Calculated properties

Compound & Case & Functional & Remark & net growth per cycle of silicon at a deposition temperature of 300 °C [atoms/nm²] & net growth per cycle of titanium at a deposition temperature of 300 °C [atoms/nm²] & net growth per cycle of silicon at a deposition temperature of 400 °C [atoms/nm²] & net growth per cycle of titanium at a deposition temperature of 400 °C [atoms/nm²] \\
\hline
thermal ALD of TiSi2 on Si-terminated C54-TiSi2(111) from Ti(N(CH3)2)2Cl2, then SiH3Cl & doses: 10 Pa for 2 s then 100 Pa for 10 s, with 5 s purges & a mean-field microkinetic model on optB88-vdW//rev-vdW-DF2 (worse than guessing on published processes) & this model missed its lab check; growth from the precursor alone may be false; the model has no sink for the precursor's carbon, so any that stays limits growth; some by-products' volatility is assumed; saturation is unsure, as dense layers rebuild the surface; no growth of TiSi2, with solid SiC favoured; that may be false, as this functional puts deposition too far uphill; the precursor alone deposits more if its residues can form a compound & 0.073 & 0.036 & 0.12 & 0.058 \\